r²SCAN+rVV10 gives monoclinic Bi1 La4 P1 Sb2 (P2/m) a N(EF) with SOC of 0.09 per eV per atom. DFT-r2SCAN gives cubic Nb2 Ta1 W1 (F-43m) a N(EF) with SOC of 1.05 per eV per atom and an atomization energy per atom with SOC of 6.98 eV/atom. DFT-r2SCAN gives Ti2TaIr (Ama2) a N(EF) with SOC of 0.73 per eV per atom and an atomization energy per atom with SOC of 6.42 eV/atom. DFT-r2SCAN predicts that trigonal Au4 Ca3 Sn2 Zn2 (P-3m1) has a N(EF) with SOC of 0.47 per eV per atom. DFT-r2SCAN predicts that tetragonal Al2 Au1 Pd2 (P4/mbm) has a N(EF) with SOC of 0.30 per eV per atom. DFT-r2SCAN predicts that orthorhombic Ba1 Ge1 Pt2 (Pnma) has a N(EF) with SOC of 0.45 per eV per atom. DFT-r2SCAN gives rhombohedral ordered Hf0.75Zr0.25Co (R-3m) a N(EF) with SOC of 0.38 per eV per atom and an atomization energy per atom with SOC of 5.67 eV/atom. DFT-r2SCAN gives KRhPaS3 (Cmcm) a N(EF) with SOC of 0.16 per eV per atom. DFT-r2SCAN predicts that tetragonal Co1 Hf1 La1 (P4/nmm) has a N(EF) with SOC of 0.93 per eV per atom and an atomization energy per atom with SOC of 4.97 eV/atom. DFT-r2SCAN gives Ti2Au3Al (P2/m) a N(EF) with SOC of 0.46 per eV per atom. DFT-r2SCAN predicts that tetragonal Au2 Bi1 Ho5 (I4/mcm) has a N(EF) with SOC of 0.79 per eV per atom. DFT-r2SCAN predicts that tetragonal Ba1 In6 Sn1 (P4/mmm) has a N(EF) with SOC of 0.38 per eV per atom. DFT-r2SCAN predicts that rhombohedral O12 Pa1 Rb2 U3 (R-3m) has a N(EF) with SOC of 0.49 per eV per atom. DFT-r2SCAN predicts that cubic Fe1 Ni3 Te4 (P-43m) has a N(EF) with SOC of 0.64 per eV per atom. DFT-r2SCAN predicts that orthorhombic Dy1 Pt2 Si1 (Pnma) has a N(EF) with SOC of 0.36 per eV per atom. DFT-r2SCAN gives CaPt4In6 (I-42m) a N(EF) with SOC of 0.42 per eV per atom. DFT-r2SCAN gives orthorhombic Pt2 Ru1 Ta3 (Pmma) a N(EF) with SOC of 0.83 per eV per atom and an atomization energy per atom with SOC of 7.02 eV/atom. DFT-r2SCAN gives tetragonal Ca1 Ga2 Pt2 (P4/nmm) a N(EF) with SOC of 0.41 per eV per atom. r²SCAN+rVV10 predicts that Rb3Ac2ThS6 (C2/m) has a N(EF) with SOC of 0.38 per eV per atom. r²SCAN+rVV10 predicts that monoclinic Bi6 Pd1 Rh1 (C2/m) has a N(EF) with SOC of 0.44 per eV per atom. DFT-r2SCAN gives monoclinic Ca2 Rh2 Tl3 (C2/m) a N(EF) with SOC of 0.36 per eV per atom. DFT-r2SCAN gives orthorhombic Fe1 Ir2 Si1 (Cmcm) a N(EF) with SOC of 0.46 per eV per atom and an atomization energy per atom with SOC of 5.88 eV/atom. DFT-r2SCAN gives orthorhombic Ba1 In3 Ir1 (Pnma) a N(EF) with SOC of 0.54 per eV per atom. DFT-r2SCAN gives tetragonal Ga3 Pt1 Sr2 Zn4 (P-4m2) a N(EF) with SOC of 0.36 per eV per atom. DFT-r2SCAN gives CaLaPd2Pt6B2 (P6/mmm) a N(EF) with SOC of 0.24 per eV per atom. DFT-r2SCAN gives orthorhombic Au10 Ca4 In3 (Cmce) a N(EF) with SOC of 0.31 per eV per atom. r²SCAN+rVV10 predicts that monoclinic Bi1 Sn3 Te6 (P21/m) has a N(EF) with SOC of 0.26 per eV per atom. DFT-r2SCAN gives TiTa2VC4 (P2/m) a N(EF) with SOC of 0.31 per eV per atom and an atomization energy per atom with SOC of 7.58 eV/atom. DFT-r2SCAN gives tetragonal Bi1 Ca3 Pd12 (P4/mmm) a N(EF) with SOC of 0.60 per eV per atom. DFT-r2SCAN gives tetragonal Pd1 Pt3 Rh2 (P4/mmm) a N(EF) with SOC of 1.54 per eV per atom. r²SCAN+rVV10 predicts that Mg2CdSb2 (P3m1) has a N(EF) with SOC of 0.016 per eV per atom. DFT-r2SCAN predicts that trigonal Au4 Ba3 Ca2 Zn2 (P-3m1) has a N(EF) with SOC of 0.50 per eV per atom.